Calculated properties

At the rev-vdW-DF2 on r2SCAN+rVV10 geometries level, one Rh atom on free-standing monolayer 1H-MoSe2 with a vacancy of one Mo and all its six Se neighbours (remark: the same calculation in r2SCAN+rVV10 missed its lab check; includes a lasting relaxation of the sheet; the empty opening is metastable) shows an E_ads at the most favorable site, referenced to the isolated atom, positive for binding of 7.20 eV and a ΔE_min (ref. adatom on pristine sheet) of -4.19 eV. At the r2SCAN+rVV10 level, one Sb atom on unsupported monolayer 1H-MoS2 with a 21.8° tilt boundary of pentagon-heptagon pairs, Mo-Mo bonded (remark: this method missed its lab check) shows an E_ads at the most favorable site, referenced to the isolated atom, positive for binding of 1.98 eV, an energy change on moving one Sb atom from the bulk to its most stable site of 0.82 eV and a ΔE_min (ref. adatom on pristine sheet) of -1.70 eV. At the RPBE on rescaled r2SCAN geometries level, the Al-Mn complex formed by replacing two Cu atoms with one Al and one Mn in Cu in Fm-3m, no. 225 (supercell size: 108 sites) (remark: the same calculation in r2SCAN missed its lab check on indium's pairs in Cu and Ag) shows a binding energy of the lowest-energy configuration found (positive = attractive) of 0.021 eV. According to RPBE on r2SCAN+rVV10 geometries, lone titanium adatom on suspended monolayer 1H-MoS2 with one oxygen dopant replacing an S atom of the upper face (remark: the same calculation in r2SCAN+rVV10 missed its lab check; a lower state that displaces an atom of the sheet isn't counted) has an E_ads at the most favorable site, referenced to the isolated atom, positive for binding of 2.99 eV and a ΔE_min (ref. adatom on pristine sheet) of -0.90 eV. At the HSE06+rVV10 on r2SCAN+rVV10 geometries level, single Mn atom on free-standing ML 1T-SnS2 with a top-bottom S vacancy pair at the shortest possible separation (remark: the same calculation in r2SCAN+rVV10 missed its lab check; a lower state that displaces an atom of the sheet isn't counted) shows an E_ads at the most favorable site, referenced to the isolated atom, positive for binding of 3.45 eV and a ΔE_min (ref. adatom on pristine sheet) of -0.62 eV. At the rev-vdW-DF2 on r2SCAN+rVV10 geometries level, single Ni atom on free-standing ML 1H-MoSe2 with a pair of nearest-neighbour vacant Se columns (remark: the same calculation in r2SCAN+rVV10 missed its lab check) shows an E_ads at the most favorable site, referenced to the isolated atom, positive for binding of 4.64 eV, an energy at the top of the pass-through barrier, relative to the atom far from the sheet of -4.31 eV, a ΔE_min (ref. adatom on pristine sheet) of -1.63 eV and an energy difference between the penetration transition state and an adatom on the pristine sheet, positive if the transition state is higher of -1.30 eV. According to rev-vdW-DF2 on r2SCAN+rVV10 geometries, Na single atom on defective free-standing 1H-WSe2 monolayer with one missing W atom (remark: the same calculation in r2SCAN+rVV10 missed its lab check) has an E_ads at the most favorable site, referenced to the isolated atom, positive for binding of 2.29 eV, an energy at the top of the pass-through barrier, relative to the atom far from the sheet of -1.14 eV, a ΔE_min (ref. adatom on pristine sheet) of -1.77 eV and an energy difference between the penetration transition state and an adatom on the pristine sheet, positive if the transition state is higher of -0.61 eV. According to r2SCAN+rVV10, Rh adatom on freestanding 1H-MoS2 (monolayer) with one Mo atom substituted by Nb (remark: this method missed its lab check) has an E_ads at the most favorable site, referenced to the isolated atom, positive for binding of 3.87 eV, an energy at the top of the pass-through barrier, relative to the atom far from the sheet of 0.23 eV, an energy change on moving one Rh atom from the bulk to its most stable site of 1.92 eV, a formation energy of the pass-through transition state, referenced to bulk Rh of 6.02 eV, a ΔE_min (ref. adatom on pristine sheet) of -0.88 eV and an energy difference between the penetration transition state and an adatom on the pristine sheet, positive if the transition state is higher of 3.21 eV.